DFT results

Q: What does optPBE-vdW give for SnGe2Pb2 (Imm2)?
A: The volume is 34 Å³ per atom.

Task: estimate the r²SCAN+SOC result for HfMo3 (P4/mmm).
Answer: volume 17 Å³ per atom

Task: estimate the r²SCAN result for AgGaS3Zn (Cm) (remark: without LO-TO splitting).
Answer: highest zone-center phonon 387 cm⁻¹

Q: What does HSE06 give for Ag4Si (I-42m)?
A: The lowest optical phonon at the zone centre (negative if imaginary) is 45.82 cm⁻¹.

Q: What does MACE-MPA-0 (machine-learned potential) give for D022 MoNi3?
A: The shear modulus (Hill average) is 104.5 GPa, the Young's modulus (Hill average) is 275.8 GPa, the elastic constant C11 is 340.3 GPa, the elastic constant C12 is 212.1 GPa, the elastic constant C13 is 200.5 GPa and the elastic constant C33 is 382.8 GPa.

Q: What does LDA+SOC give for SrCaSb (I4/mmm)?
A: The formation energy is -1.0 eV per atom.

Q: What does PBEsol give for TiPt (P21/m)?
A: The calculated band gap is 0.0 eV.

Q: What does MS-B86bl give for CoZr3 (Cmcm)?
A: The density of states within about 0.2 eV of the Fermi level is 1.218 states/eV per atom.

Task: estimate the r²SCAN result for Cu2HfZn (P4/mmm).
Answer: formation energy 0.0 eV per atom

Task: estimate the MACE-MPA-0 (machine-learned potential) result for YPdAg4 (R3m) (remark: without LO-TO splitting).
Answer: highest zone-center phonon 240 cm⁻¹

Q: What does HSE12s give for MoNi2Pt (I4/mmm) (remark: doubtful: it includes the strain energy of another functional's geometry)?
A: The energy relative to the I-4m2 structure is 62.31 meV/atom.

Task: estimate the vdW-DF2 result for iron(III) oxide (Fe2O3) (R-3c).
Answer: magnetic moment 0.4 μB per atom
Experimentally, it has a saturation moment per atom of 0.002 μB (α (hematite), in a saturating field, along perpendicular to [111], weak ferromagnetic moment of canted antiferromagnet).